DFT results

densified glassy SiO₂, one N2 molecule, energetically preferred site in one glass model, centered 2.97 Å from the nearest atom of the unperturbed network, closest approach N–O at 2.97 Å / rev-vdW-DF2 on r2SCAN+rVV10 geometries (remark: not checked against measurements; the glass is a bond-switching model) / gas insertion energy E_ins (w.r.t. the free gas, negative for binding) -0.22 eV
NiSi (nickel monosilicide) [Pnma, #62], V_Ni–F complex, F neighboring 2 Si, incl. Ni vacancy formation, μ_F from HF with H₂ as product, μ_Ni from pure Ni / PBEsol on rescaled r2SCAN geometries (remark: not checked against measurements) / energy of solution ΔE_sol (ZPE not included) 3.71 eV / E_sol incl. r2SCAN ZPE 3.65 eV